Calculated properties

At the DFT (PBEsol) level, a thin (101)-oriented layer of Ta3WMn2 (approx. thickness: 12 Å, orientation: {310} (parent cubic basis), substitution: Cr for outermost Mn) shows an electronic density of states near the Fermi level (within about 0.2 eV) of 0.831 states/eV per atom, a spin polarisation of the electronic states near the Fermi level of 1.52 % and a maximum atom-resolved spin moment of 2.327 μ_B.

According to DFT (PBEsol), the (100) surface of BaGa2Ge2 [I4/mmm] (13.4 Å film) (remark: doubtful) has an electronic density of states near the Fermi level (within about 0.2 eV) of 0.379 states/eV per atom.

At the r2SCAN meta-GGA level, a Mg3Y2Au4(0001) slab [P-3m1] (9.5 Å thick) shows an electronic density of states near the Fermi level (within about 0.2 eV) of 0.529 states/eV per atom.

According to HSE06 hybrid DFT, a Ti4CrGe3(101) slab [I4/mcm] (4.4 Å thick) has an electronic density of states near the Fermi level (within about 0.2 eV) of 0.449 states/eV per atom.